Calculated properties

Q: What does r2SCAN+rVV10 give for CaI2·2H2O (C2/m)?
A: The formation energy from the elements is -1.35 eV atom⁻¹.

Q: What does DFT-r2SCAN give for MgNi2In (P6_3/mmc, No. 194)?
A: The formation energy from the elements is -0.15 eV atom⁻¹.

Task: estimate the DFT-r2SCAN result for Tb2Ru3Si5 (Ibam, No. 72).
Answer: formation energy from the elements -0.90 eV atom⁻¹

Q: What does DFT-r2SCAN give for LaMgNiGa2 (Imm2, No. 44)?
A: The formation energy from the elements is -0.50 eV atom⁻¹.

Q: What does DFT-r2SCAN give for Zr2Au3Al2 (C2/m, No. 12)?
A: The formation energy from the elements is -0.58 eV atom⁻¹.

Q: What does r2SCAN+rVV10 give for RbIn2AcI6 (R3, No. 146)?
A: The formation energy from the elements is -1.21 eV atom⁻¹.

Q: What does r2SCAN+rVV10 give for Cs6WP4 (P6_3mc, No. 186)?
A: The formation energy from the elements is -0.56 eV atom⁻¹.

Task: estimate the r2SCAN+rVV10 result for 4Hc-TaSe2 (P63mc).
Answer: formation energy from the elements -0.94 eV atom⁻¹

Q: What does r2SCAN+rVV10 give for Na2PbCeSe4 (P2/m, No. 10)?
A: The formation energy from the elements is -1.40 eV atom⁻¹.

Task: estimate the DFT-r2SCAN result for Na2ZrGe2O7 (P-1).
Answer: formation energy from the elements -2.38 eV atom⁻¹

Task: estimate the r2SCAN+rVV10 result for K2YUSe4 (P2/m, No. 10).
Answer: formation energy from the elements -1.84 eV atom⁻¹

Q: What does r2SCAN+U give for MnF3 (P21/c)?
A: The formation energy from the elements is -2.72 eV atom⁻¹.
When MnF3 (C2/c) is measured, the formation enthalpy is -256 kcal/mol (298 K, mass spectrometry and calorimetry).